Computed values

r²SCAN+rVV10 with HSE06 band edges gives the zinc-blende ZnTe (100)/tetragonal Ba4Sb2O (001) interface a valence band lineup (ZnTe measured from Ba4Sb2O) of -0.457 eV and a conduction band lineup (ZnTe measured from Ba4Sb2O) of 0.621 eV. r²SCAN+rVV10 gives the hexagonal Nb2AlC (0001)/tetragonal AlInP2 (112) [zincblende (110)] interface a shortest nearest-neighbour distance across the interface of 2.47 Å and an interfacial dipole of 0.561 eV. r²SCAN+rVV10 gives the tetragonal CoPt (101)/monoclinic Y2SiO5 (11-1) interface (remark: this method failed a lab check: work of separation) a W_sep of 1.23 J m-2. r²SCAN+rVV10 gives the C15 PrMg2 (100)/cubic Laves phase PrPt2 (100) interface a W_sep of 2.79 J m-2, a shortest nearest-neighbour distance across the interface of 2.58 Å and a work function difference (PrMg2 minus PrPt2) of -1.21 eV.